First-principles data

Q: What does DD-r2SCANH give for PbSi4C5 (space group Imm2, no. 44)?
A: The theoretical band gap Eg is 1.8 eV.